DFT results

Crystal  Case  Method  Remark  Mean electronic dielectric constant
P42/nmc tetragonal Hf0.5Zr0.5O2, Lu on 18.8% of cation sites, compensating O vacancies on 4.69% of O sites  zero stress, one Hf13Zr13Lu6O61 special quasirandom structure (SQS)  r2SCAN  not checked against measurements; the tetragonal cell is distorted, and is tetragonal only on average; nearer to cubic than to tetragonal  4.71
polar orthorhombic (Pca21) Hf0.5Zr0.5O2 with Ca on 3.12% of the cation sites and compensating vacancies on 1.56% of the O sites  stress-free, one quasi-random Zr16Hf15CaO63 cell  r2SCAN+rVV10  not checked against measurements  4.83